crystal; symmetry; case; theory; remark; result
adsorbate-free rutile-type GeO₂(110); -; ordered monolayer of the sulfonic acid C12H26O3S (R-SO3H → RSO3* + H*, R = dodecyl, H* on a surface anion); optB88-vdW on rev-vdW-DF2 geometries; "not checked against measurements; sensitive to the slab's thickness; a small difference, which magnifies errors"; ΔE per added molecule (2.80 → 3.74 molecules/nm², ΔE < 0 favorable) -2.7 eV
C-substituted InSb (F-43m, 1.56% C occupancy on the Sb site, 2.3×10²⁰ cm⁻³); -; periodically repeated neutral impurity, at the pure host's r2SCAN+rVV10 lattice constants, SOC not included; TASK on r2SCAN geometries; the same calculation in HSE06 missed its lab check; calculated ΔEg on doping (host-like band edges) -0.143 eV
ferroelectric o-phase (Pca21) ZrO₂ (001) layer between two grounded Ti-terminated TiN (111) contacts; -; 8 cation planes thick, rock-salt TiN strained to fit the film, abrupt single-domain model, polarization counted from cubic fluorite, with 1/2 N added for each outermost cation at its top interface, polarized away from the top interface; TASK on r2SCAN+rVV10 geometries; "not checked against measurements; a band edge is near the Fermi level in r2SCAN+rVV10, so carriers may spill into the film"; electric field across the film thickness (negative when opposing the polarisation) -5.3 MV/cm
BN; F-43m; interstitial H next to interstitial H, charge +1, spin 1/2, about C3v symmetry, nucleus: H with 1 N at 0.98 Å and 1 B at 1.42 Å, part of the defect, 2.73 Å from the atom with the most spin; PBEsol on HSE06 geometries; this charge is never the stable one; "isotropic hyperfine constant a of the ¹H nucleus -4.74 MHz; ¹H anisotropic hyperfine constant b (A∥ = a + 2b) 11.0 MHz; site spin magnetisation (Voronoi-cell integration) 0.018 electrons"
monoclinic HfO₂; -; lithium at an interstitial site adjacent to a lanthanum-for-hafnium substitution, charge +2, spin 1, about C1 symmetry, nucleus: Hf with 7 O at 2.04 to 2.20 Å and 1 Li at 2.51 Å, 2.08 Å from the atom with the most spin; PBEsol on HSE06 geometries; -; site spin magnetisation (Voronoi-cell integration) -0.013 electrons
clean anatase TiO₂(101) surface; -; C atom (bonded to 2 O and C) of intact adsorbed EtCOOH, at a coverage of 0.86/nm²; HSE06 ΔSCF on r2SCAN+rVV10 geometries; less sure, as electrons probably drifted into a level that the hole pulls down; C 1s BE (vs. E_vac of the adsorbate-free surface, one-point calibration to experiment) 295.10 eV
H₃PO₄-promoted hydrolysis by water of the Si-O bond of a Si(CH₂CH₂CF₃)(CH₃)₂-OSiH₃ model cluster (silylated oxide or low-k film), aqueous; -; 1 M etchant, +3 explicit H2O, direct reaction, no adduct formed; r2SCAN-D4/SMD//B3LYP-D4; this method missed its lab check; "ΔG of the reactant complex vs. separated reactants (25 °C) 20.3 kJ/mol; Gibbs free energy of the transition state (Si–O formation, Si–O cleavage and 2 H transfers) relative to the separated reactants at 25 °C 104.8 kJ/mol; ΔG(separated reactants → product complex) at 25 °C 27.4 kJ/mol"
V_S–N pair near the amorphous HfO₂/1L WS₂ heterointerface; -; 1.5 Å from interface 1 in monolayer WS₂; HISS; "one site in one model; not checked against measurements"; "passivation ΔE referenced to molecular N₂, midgap Fermi level of single-layer WS₂, negative if exothermic -1.58 eV; passivation reaction energy (negative if exothermic) from NH3, releasing 3/2 H2 (Fermi level at mid-gap of monolayer WS2) -0.36 eV"
cubic AsGa; -; oxygen-for-arsenic substitution adjacent to a gallium antisite on the arsenic site, q = +1; r2SCAN meta-GGA; "such values missed their lab check, which had only other elements; the ground state's spin is unsure; one k-point can split like atoms by about 0.3 eV"; "initial-state Ga 2p core-level shift ΔEB with respect to the perfect crystal for the atom at 3.8 Å from the defect centre 0.56 eV; initial-state Ga 2p core-level shift ΔEB with respect to the perfect crystal for the atom at 4.3 Å from the defect centre 0.30 eV"
4H-SiC; P63mc; Sc on Si's site next to vanadium (V, which isn't a vacancy) on Si's site, in its lowest form at each charge; HSEsol; not checked against measurements; "minimum principal component of the elastic dipole tensor, charge state +1, Fermi level at the valence band maximum (positive for expansion) 7.9 eV; second-largest principal value of the elastic dipole tensor Pij at q = +1 with the Fermi level at the valence band edge (positive sign for expansion) 17.6 eV; highest principal component of the elastic dipole tensor, P_max (charge state +1, Fermi level at the valence band maximum, positive for expansion of the host) 20.6 eV"
SiH3(NMe2) adsorbed on AlN(10-10), with one NH2 on each top Al and one H on each top N; -; non-dissociative adsorption, θ = 1.08 nm⁻²; r2SCAN+rVV10; -; "deformation energy of the surface 0.03 eV; E(adsorbate in adsorbed geometry) − E(relaxed free adsorbate) 0.03 eV; interaction energy of the deformed adsorbate and surface -0.51 eV; ΔEc,nl on adsorption (nonlocal dispersion term) -0.28 eV"
a Ga vacancy with added H near the interface of amorphous SiO2 on β-Ga2O3(-201); -; 2.5 Å into the β-Ga2O3 from interface 1; HSE06 hybrid DFT; "one site in one model; shallow levels aren't counted; includes a wider rearrangement of the stack"; "favoured charge state q at EF = E_VBM of β-Ga₂O₃ 2 e; stable charge with the Fermi level at the CBM of β-Ga₂O₃ -2 e"
shorted FeCAP made of (111)-oriented Pca21 Hf₀.₅Zr₀.₅O₂ and Ru(0001) electrodes; -; 6 cation planes thick, ordered alloy, hcp Ru strained to fit the film, abrupt single-domain model, polarization counted from cubic fluorite, with Hf in place of all the outermost cations at its top interface, polarized away from the top interface, at the interface that the polarization points toward; r2SCAN+rVV10; not checked against measurements; "distance between the film's outermost cation plane and the first electrode plane 2.80 Å; Δz_buckling (first electrode layer) 0.16 Å; areal charge density σ of the nearer electrode half from Bader analysis -0.77 e/nm²; average net charge on the film's outermost oxygen atoms from Bader analysis -1.27 e; furthest extent of the film's oxygen beyond its last cation layer towards the electrode 0.79 Å"
amorphous In-Ga-O with In:Ga = 1:1; -; "O atom (bonded to 2 In and 1 Ga; 3.55 Å from the defect) at an O vacancy holding one H (charge +1; as H on metal; the missing O was bonded to 1 In and 2 Ga; nearest metals Ga at 1.9 Å, In at 2.2 Å, Ga at 2.4 Å, Ga at 2.9 Å and Ga at 3.5 Å)"; HSE06 on r2SCAN geometries; "such values missed their lab check; a learned potential made the glass"; C_Q (e²qQ/h) of ¹⁷O 4.49 MHz
reaction ScCp2* → Sc(cyclo[CCHCHCHCH])(Cp)* + H* on Sc/Si-terminated ScSi(010) (axes c < a < b); -; -; rev-vdW-DF2; this method missed its lab check; activation energy from the adsorbed reactant 0.71 eV
Mo; Im3̄m; P replacing Mo at a ⟨100⟩ dislocation of edge character, Burgers vector b = ⟨100⟩, ξ = ⟨011⟩, glide on (011), linear defect density of 1 per 8.9 Å; r2SCAN on PBEsol geometries; this method missed its lab check in other metals; Eb to the dislocation, positive if attractive 2.77 eV
elementary step NH₂* + O* → NH* + OH* on Al/Ru-terminated RuAl(110); -; -; harmonic transition-state theory on r2SCAN+rVV10//rev-vdW-DF2; "the same calculation in rev-vdW-DF2 missed its lab check on barriers; the slab's lower magnetic state isn't used"; "log10 of the site-normalized forward rate constant in s⁻¹ at unit coverages, 200 °C 4.6; log10 of the site-normalized forward rate constant in s⁻¹ at unit coverages, 300 °C 6.0; log10 of the site-normalized forward rate constant in s⁻¹ at unit coverages, 400 °C 7.1; log10 kb (s⁻¹ per site, unit coverages) at 300 °C 6.0"
bond-breaking step HCOOH* → COOH* + H* on oxygen-precovered ruthenium (0001), 9.8 O nm⁻²; -; A = 1.02 nm²; harmonic transition-state theory on RPBE//rev-vdW-DF2; "the barrier may be too high, as the path starts above the reactants' lowest state; any barrier to entering the layer is left out"; log10 of the reactive sticking coefficient at 300 °C, neglecting site blocking by the layer -14.4
wurtzite GaN; -; interstitial nitrogen adjacent to an arsenic-for-nitrogen substitution, net spin moment: 0 μB for charge +1, 1 μB for charge 0, metastable defect configuration for charge +1; HSE06 hybrid DFT; "the pair isn't bound at some charges; such values missed their lab check"; "energy released on relaxing charge state +1 from the equilibrium geometry of charge state 0 to its own 0.46 eV; Huang–Rhys factor in charge state +1, starting from the geometry of charge state 0 8.9; energy of the effective phonon mode at charge +1, 1D configuration coordinate for the +1/0 transition 43 meV; energy released on relaxing charge state 0 from the equilibrium geometry of charge state +1 to its own 0.49 eV; Huang–Rhys factor in charge state 0, starting from the geometry of charge state +1 9.2; energy of the effective phonon mode at charge 0, 1D configuration coordinate for the +1/0 transition 45 meV"
P diffusion along the Σ11 (113)[1-10] symmetric tilt grain boundary in fcc Ir; -; -; RPBE; the same calculation in r2SCAN missed its lab check; segregation energy relative to the most stable site in bulk Ir (negative = favourable) -0.88 eV
amorphous In-Zn oxide (In:Zn = 1:5); -; "Zn atom (bonded to 4 O; 2.59 Å from the defect) at interstitial H (charge -1; as H on metal; nearest metals Zn at 1.7 Å, Zn at 1.7 Å, Zn at 2.1 Å, Zn at 2.6 Å and In at 3.1 Å)"; LAK on r2SCAN geometries; "such values missed their lab check; a learned potential made the glass; usually not the lowest form at this charge"; C_Q(⁶⁷Zn) 14.0 MHz
bare Cu(111); -; N atom (bonded to H, C and Si, and to Cu of the surface) of intact adsorbed SiH2(NHtBu)2, coverage 0.67 per nm²; RPBE ΔSCF on r2SCAN+rVV10 geometries; not checked against measurements; core-level N 1s binding-energy shift (relative to N bonded to H, C and Si in gaseous SiH2(NHtBu)2, after adding the adsorbate-free surface's work function) -0.30 eV
amorphous 3:1:1 indium-gallium-zinc oxide; -; O atom (bonded to 3 In and 1 Zn at 2.02 to 2.15 Å), defect-free, melt-quenched sample 6; r2SCAN meta-GGA; "such values missed their lab check; a learned potential made the glass"; "C_Q (e²qQ/h) of ¹⁷O -1.73 MHz; electric field gradient asymmetry parameter 0.82"
conversion of adsorbed CHCHCCCHCHCC and adsorbed oxygen into adsorbed CCHCCCHCHCC and adsorbed OH on Rh(100); -; -; rev-vdW-DF2; not checked against measurements; ΔE_rxn (species adsorbed separately) 0.07 eV